Simulation summary

With DFT-r2SCAN, we obtain for the Li_Zn–Hᵢ complex in wurtzite zinc monoxide in P6₃mc (charge 0, C3v symmetry, local vibrational mode: the 4th highest of 5, in a phonon gap) a fraction of the mode's kinetic energy on one O atom 0.97 Å from the defect H atom of 0.51, a proportion of the vibrational mode's kinetic energy localised on the lithium of the defect of 0.13, a fraction of the mode's kinetic energy on a nearby Zn atom of 0.07, a proportion of the vibrational mode's kinetic energy localised on the hydrogen of the defect of 0.03, a fraction of the mode's kinetic energy on a Zn atom 2.60 Å from the defect's Li atom of 0.02 and a fraction of the mode's kinetic energy on a Zn atom 2.61 Å from the defect's Li atom of 0.02.

Calculations on the Hf_Si–Hᵢ complex in α-quartz silicon(IV) oxide in P3₂21 (charge -1, C1 symmetry, local vibrational mode: the highest of 4, mainly a stretch of Hf-H) with DFT-r2SCAN yield a proportion of the vibrational mode's kinetic energy localised on the hydrogen of the defect of 0.97 and an angle between the c axis and the displacement of the defect H atom of 67 deg.

Calculations on the C_Si–Ge_Si complex in beta-trisilicon tetranitride (charge -1, C1 symmetry, local vibrational mode: the only one found about its light atoms, mostly of atoms other than the defect's C, in a phonon gap) with DFT-r2SCAN (remark: the defect has a further local mode, which wasn't calculated) yield a proportion of the vibrational mode's kinetic energy localised on the carbon of the defect of 0.02.

With DFT-r2SCAN, we obtain for the Li_Ga–Hᵢ complex in wurtzite gallium mononitride (charge -1, C3v symmetry, local vibrational mode: the 5th highest of 6, 2-fold degenerate, in a phonon gap) a fraction of the mode's kinetic energy on a Ga atom 2.65 Å from the defect's Li atom (3rd largest fraction among 3 such atoms) of 0.05, a squared amplitude of the normalised mass-weighted eigenvector on a nearby Ga atom (highest value among 3 such atoms) of 0.03, a normalized kinetic energy distribution (KED) weight of the Ga atom contributing 2nd most to the mode out of 3 nearby of 0.03, a squared amplitude of the normalized mass-weighted eigenvector on a nearby Ga atom (3rd largest value among 3 such atoms) of 0.03 and a proportion of the vibrational mode's kinetic energy localised on the hydrogen of the defect of 0.03.

With DFT-r2SCAN, we obtain for N on O's site next to a vacancy of O in InGaZnO4 in P2/m (Ga and Zn ordered in rows, charge -1, C1 symmetry, local vibrational mode: the only one, mainly a stretch of Ga-N) a proportion of the vibrational mode's kinetic energy localised on the nitrogen of the defect of 0.83 and a fraction of the mode's kinetic energy on a Ga atom 1.86 Å from the defect's N atom of 0.06.

Calculations on Si on Ge's site next to Sn on Ge's site in diamond-cubic Ge in Fd-3m (at the measured lattice, charge 0, C3v symmetry, local vibrational mode: the 2nd highest of 2, mainly a stretch of Sn-Si) with DFT-r2SCAN yield a proportion of the vibrational mode's kinetic energy localised on the silicon of the defect of 0.85, a fraction of the mode's kinetic energy on a Sn atom 2.54 Å from the defect's Si atom of 0.09, a fraction of the mode's kinetic energy on a Ge atom 2.39 Å from the defect's Si atom of 0.02 and a vibration angle of the defect's Si atom from a ⟨111⟩ direction of 0 deg.

Calculations on F on O's site next to a vacancy of Hf in HfSiO4 in I41/amd (charge -3, Cs symmetry, local vibrational mode: the only one, mainly a stretch of Si-F, in a phonon gap) with DFT-r2SCAN yield a proportion of the vibrational mode's kinetic energy localised on the fluorine of the defect of 0.53, a fraction of the mode's kinetic energy on a Si atom 1.62 Å from the defect's F atom of 0.34 and an angle between the c axis and the displacement of the defect F atom of 57 deg.

Calculations on the C_Al–C_Al complex in α-aluminum(III) oxide (charge -4, C1 symmetry, local vibrational mode: the highest of 5, shared by the defect's C and C) with DFT-r2SCAN yield a modal KE fraction on the other defect C of 0.48, a proportion of the vibrational mode's kinetic energy carried by one atom of the defect's carbon pair of 0.47, a fraction of the mode's kinetic energy on one O atom 1.31 Å from the defect C atom of 0.03 and a vibration angle from the c-axis for the other defect C atom of 66 deg.

Calculations on the point defect Hᵢ in bixbyite diindium trioxide (charge +1, C1 symmetry, local vibrational mode: the 3rd highest of 4, a bend or wag of H across its bond to O) with DFT-r2SCAN yield a proportion of the vibrational mode's kinetic energy localised on the hydrogen of the defect of 0.95, a fraction of the mode's kinetic energy on one O atom 0.99 Å from the defect H atom of 0.03 and a vibration angle of the defect's H atom from a ⟨110⟩ direction of 3 deg.

Calculations on the Cl_C–Hᵢ complex in 4H-carborundum (4H polytype, charge +1, C1 symmetry, local vibrational mode: the highest of 3, mainly a stretch of Si-H) with DFT-r2SCAN yield a proportion of the vibrational mode's kinetic energy localised on the hydrogen of the defect of 0.98 and an angle between the c axis and the displacement of the defect H atom of 69 deg.

Calculations on the point defect Hᵢ in baddeleyite (zirconium(IV) oxide) (charge -1, C1 symmetry, local vibrational mode: the 2nd highest of 3) with DFT-r2SCAN yield a proportion of the vibrational mode's kinetic energy localised on the hydrogen of the defect of 0.97.

With DFT-r2SCAN, we obtain for the C_O–S_O complex in m-hafnium(IV) oxide (charge +4, at a 3-fold site of O, C1 symmetry, local vibrational mode: the 2nd highest of 3, mainly a stretch of O-C) a proportion of the vibrational mode's kinetic energy localised on the carbon of the defect of 0.68, a fraction of the mode's kinetic energy on one O atom 1.34 Å from the defect C atom of 0.27 and a fraction of the mode's kinetic energy on one O atom 1.30 Å from the defect C atom of 0.03.

With DFT-r2SCAN, we obtain for the N_Se–Hᵢ complex in cubic zinc monoselenide (charge 0, C3v symmetry, local vibrational mode: the 2nd highest of 4, a bend or wag of H across its bond to N, 2-fold degenerate) a proportion of the vibrational mode's kinetic energy localised on the hydrogen of the defect of 0.90 and a proportion of the vibrational mode's kinetic energy localised on the nitrogen of the defect of 0.10.

Calculations on the point defect Nᵢ in C (carbon) in Fd3̄m (charge +1, C2 but nearly C2v symmetry, local vibrational mode: the highest of 3, mainly a stretch of C-N) with DFT-r2SCAN yield a fraction of the mode's kinetic energy on a C atom 1.25 Å from the defect's N atom of 0.49, a proportion of the vibrational mode's kinetic energy localised on the nitrogen of the defect of 0.49 and a vibration angle of the defect's N atom from a ⟨100⟩ direction of 4 deg.

Calculations on Bi on Si's site next to C on Si's site in diamond cubic Si in Fd-3m (charge -1, Cs but nearly C3v symmetry, local vibrational mode: the 2nd highest of 2) with DFT-r2SCAN yield a proportion of the vibrational mode's kinetic energy localised on the carbon of the defect of 0.80, a fraction of the mode's kinetic energy on a Si atom 1.90 Å from the defect's C atom of 0.11, a fraction of the mode's kinetic energy on a Si atom 1.88 Å from the defect's C atom (larger fraction of 2 such atoms) of 0.04, a lower of the kinetic energy distribution (KED) fractions for the 2 silicon atoms 1.88 Å from the defect's carbon of 0.04 and a vibration angle of the defect's C atom from a ⟨111⟩ direction of 21 deg.

With DFT-r2SCAN, we obtain for the point defect Cᵢ in zinc-blende Si₀.₅Ge₀.₅ in F4̄3m (an ordered alloy, charge -1, Cs symmetry, local vibrational mode: the 3rd highest of 3, mostly of atoms other than the defect's C) a fraction of the mode's kinetic energy on a Si atom 1.77 Å from the defect's C atom of 0.47, a fraction of the mode's kinetic energy on a Si atom 1.78 Å from the defect's C atom of 0.38, a fraction of the mode's kinetic energy on a Ge atom 1.87 Å from the defect's C atom of 0.07 and a proportion of the vibrational mode's kinetic energy localised on the carbon of the defect of 0.03.

Calculations on the Si_Hf–Hᵢ complex in ordered Hf₀.₅Zr₀.₅O₂ in Pc (polar orthorhombic phase, Hf and Zr in alternate (001) planes, charge -1, C1 symmetry, local vibrational mode: the 4th highest of 6, a bend or wag of H across its bond to Si) with DFT-r2SCAN yield a proportion of the vibrational mode's kinetic energy localised on the hydrogen of the defect of 0.43, a fraction of the mode's kinetic energy on one O atom 1.64 Å from the defect Si atom of 0.29 and a proportion of the vibrational mode's kinetic energy localised on the silicon of the defect of 0.17.

Calculations on Si on Ga's site next to interstitial H in β-Ga2O3 in C2/m (charge 0, at a 4-fold site of Ga, C1 symmetry, local vibrational mode: the 4th highest of 5, mainly a stretch of O-Si) with DFT-r2SCAN (remark: may lie within the host's longitudinal optical band) yield a KE(O)/KE(mode) for O at 1.70 Å from defect Si (higher ratio of 2 such atoms) of 0.55, a proportion of the vibrational mode's kinetic energy localised on the silicon of the defect of 0.25 and a fractional contribution to the mode's kinetic energy from the smaller contributor of 2 oxygen atoms 1.70 Å from the defect's silicon of 0.04.